Calculated properties

gas-phase dissociation La(OMe)3 → La(OMe)2 + OCH3 | B2GP-PLYP-D3(BJ)//ωB97X-D3(BJ) (remark: not checked against measurements) | bond strength (BDE, 0 K): 4.60 eV
ClF<sub>3</sub>(ads) on bare cubic-phase TaN(100), distorted, coverage 0.65 per nm², reacted: split into Cl (on Ta) and 3 × F (on Ta), 3 Cl-F bonds opened | rev-vdW-DF2 (remark: the same calculation in r2SCAN+rVV10 missed its lab check; the thin slab distorts; the surface is metastable, as it has a lower form) | energy change on reactive adsorption of the gas-phase molecule (negative if exothermic): -14.55 eV
diamond cubic Si, Au<sub>Si</sub> center, lowest-energy configuration for each charge state | HSE06 (remark: the spin is unsure; it may have changed its form) | CTL (+1/0) from the valence band edge at -1% strain, [110] uniaxial loading, most favourable orientation: 0.226 eV
the reaction Ru(EtCp)2* → Ru(cyclo[C(CHCH3)CHCHCHCH])(EtCp)* + H* on Ru(0001) | rev-vdW-DF2 | C-H separation at the saddle point for the dissociating bond: 1.45 Å | absolute value of the transition-state imaginary frequency, frozen slab: 849 1/cm | net Bader charge on the adsorbate in the activated complex: -0.06 e | zero-point energy contribution to the forward activation barrier: -0.14 eV
a-InGaZnO<sub>4</sub> (cooling rate 3 K/ps), O atom (neighbours Ga at 1.78 Å (which has 4 O), Zn at 2.02 Å (4 O), In at 2.18 Å (5 O); 2.22 Å from the defect) at an O vacancy (charge +2; the missing O was bonded to 2 In and 1 Ga; nearest metals In at 2.5 Å, In at 2.6 Å, Ga at 2.6 Å, Ga at 3.2 Å and Zn at 3.2 Å) | r2SCAN (remark: such values missed their lab check; a learned potential made the glass) | ¹⁷O quadrupole coupling C_Q (eQV_zz/h): 4.40 MHz | asymmetry parameter of the nuclear quadrupole interaction: 0.60
Br2 adsorbed on amorphous HfO2 with 6.7 OH per nm², coverage 0.84 per nm², intact | r2SCAN+rVV10 (remark: one small patch, and a learned potential made the glass) | slab deformation energy: 0.15 eV | energy cost of distorting the adsorbate from its free geometry to its adsorbed geometry: 0.08 eV | interaction energy of the deformed adsorbate and surface: -1.07 eV | non-local van der Waals contribution to the adsorption energy: -0.32 eV | adsorption ΔZPE: 0.02 eV | highest harmonic vibrational frequency of the adsorbate: 247 1/cm
zinc-blende GaP, Al<sub>i</sub> center, in the lowest-energy configuration along its migration path | HSE06 (remark: a rival form or path lies close; not checked against measurements) | relaxation volume in charge state +1 with the Fermi level at the valence band maximum: 18.7 Å^3 | relaxation volume in charge state +1 with the Fermi level at the conduction band minimum: 15.5 Å^3
Cl-atom loss on electron ionization of gaseous MoCl<sub>4</sub>Br (products: MoCl<sub>3</sub>Br⁺ + Cl + 2 e⁻) | PBE0-D3(BJ)//ωB97X-D3(BJ) (remark: not checked against measurements) | thermochemical threshold E<sub>th</sub>(0 K): 10.55 eV